## LuTaO₄ (P4̄m2), at a pressure of 15 GPa
HSE06@PBE results
theoretical lowest direct bandgap: 5.125 eV

## LuScTa2O8 (Cm), -3% uniaxial strain along [100]
PET-MAD-S 1.6 (machine-learned potential) results
E(ε) − E(0): 7.841 meV/atom
axial stress under uniaxial loading (tensile positive): -5.880 GPa

## Sn₃Ge₃N₈ (Imm2)
r²SCAN+D3(BJ)-ATM results
remark: without LO-TO splitting
highest-frequency Γ mode without LO–TO splitting: 848 1/cm

## pyrite-type PdSe₂
PET-OMAD-S (machine-learned potential) results
frequency of the lowest Γ-point optical mode (negative values denote imaginary frequencies): 54.43 1/cm

## AgZn₃SbO₆ (R3̄c)
MACE-MPA-0 (machine-learned potential) results
V/N: 13.0 A^3/atom

## YLuTa₂O₈ (C2), (001)-plane biaxial strain: +2.4%
r2SCAN results
maximum first-shell Y–neighbour separation r_max: 2.471 Å
out-of-plane strain normal to (001): -2.070 %

## Hg3SSeTe (Imm2)
PET-OMat-S (machine-learned potential) results
frequency of the lowest Γ-point optical mode (negative values denote imaginary frequencies): 18.09 1/cm

## ZrPtSe₄ (P2/c), (100) biaxial strain, ε∥ = +1%, ε⊥ = 0
rev-vdW-DF2 results
theoretical lowest direct bandgap: 0.440 eV

## Mo₂S₃Se (P3m1), ε_[11̄00] = +1%, uniaxial
GFN1-xTB (tight binding) results
remark: doubtful: it relaxed to a cell whose proportions differ from the given one's by over 8%
V/N: 18.6 A^3/atom

## Zn₂WGeO₆ (R3)
PBEsol results
formation energy from the elements: -1.64 eV atom⁻¹

## La₂FeP₂Se (P6̄m2)
LDA results
density of states within about 0.2 eV of the Fermi energy: 0.635 states/eV per atom
spin polarization around the Fermi energy: -99.76 %
largest local spin magnetic moment μ_spin: 3.423 μB

## NbWTe₄, two-dimensional crystal
BLYP results
theoretical band gap: 0.00 eV

## MgZn₃S₄ (Pm)
PET-OMat-S (machine-learned potential) results
V/N: 20.9 A^3/atom

## BaSrNb₂O₆ (Fm3̄m), (001)-plane biaxial strain: +1%
PBE results
theoretical band gap: 0.00 eV

## Al₃AsSb₂ (P3m1)
PET-OMat-S (machine-learned potential) results
formation energy from the elements: -0.23 eV atom⁻¹

## TiNiGe₂Si₂ (C2), at a pressure of 20 GPa
LDA results
V/N: 12.2 A^3/atom

## Cu₂Te (I4₁/amd)
PET-OMAD-S (machine-learned potential) results
formation energy from the elements: 0.24 eV atom⁻¹
experiment: Cu2Te (phase not stated): formation enthalpy -41.8 kJ/mol (298.15 K)

## LaMnZn₂ (P4/mmm)
PBE results
magnetization M: 0.82 μB/atom

## SnSiO₄ (Cmmm), at the lattice parameters of TiSiO₄
HSEsol results
theoretical band gap: 4.63 eV

## CoZnO₂ (P3m1)
r2SCAN results
remark: not the ground state
largest local spin magnetic moment μ_spin: 2.631 μB

## ZrTe₅ (Cmcm), ε_[100] = +3%, uniaxial
PET-OMat-S+D3(BJ) (machine-learned potential) results
V/N: 32.6 A^3/atom

## Cd₃SSeTe (I4mm)
PBEsol results
density: 6.813 g/cm^3
mean distance to the closest neighbouring atom: 2.693 Å
lattice parameter along the a axis: 4.014 Å
unit-cell edge length c: 17.42 Å
mean Cd-site bond distance (CN = 6): 2.866 Å

## Sc₄Se₃Te₃, two-dimensional crystal
r2SCAN results
conduction band minimum below the vacuum level: 4.93 eV

## Mg₂ZnO₃ (P3̄m1), (0001)-plane biaxial strain: +0.75%
PBEsol results
frequency of the lowest Γ-point optical mode (negative values denote imaginary frequencies): 139.3 1/cm
relative permittivity εr (electronic contribution, averaged over directions): 3.743
n_avg (long-wavelength limit, mean over directions): 1.935
ne − no: -0.029

## ZrTiSe₄ (P2/m), (100)-plane biaxial strain: +2.4%
PBEsol results
density of states within about 0.2 eV of the Fermi energy: 0.152 states/eV per atom

## WMo₄As₃P₂ (Cm)
PBE results
density of states within about 0.2 eV of the Fermi energy: 0.450 states/eV per atom

## GeSi₃O₈ (C2), ε_[100] = -0.8%, uniaxial
LDA results
electron effective mass m*: 0.58 m₀

## SrMnO3 (Pm-3m)
BLYP results
remark: not the ground state
magnetization M: 0.61 μB/atom

## TiIrO₄ (I4̄m2), ε_[110] = +2%, uniaxial
PBE results
density of states within about 0.2 eV of the Fermi energy: 0.622 states/eV per atom
E(ε) − E(0): 2.242 meV/atom
axial stress under uniaxial loading (tensile positive): 2.910 GPa

## CeLaTe₆, two-dimensional crystal, strained +0.5% along both in-plane axes
PBEsol results
E(ε) − E(0): 0.656 meV/atom
average in-plane stress σ2D (+ tensile, − compressive): 0.993 N/m

## Ge₇Si (Pmm2), (100)-plane biaxial strain: -3%
Tersoff (force field) results
E(ε) − E(0): 24.30 meV/atom
mean biaxial stress (tension positive): -6.046 GPa

## RuCoSi₄ (R3̄m)
PET-OMat-S (machine-learned potential) results
compression modulus: 159 GPa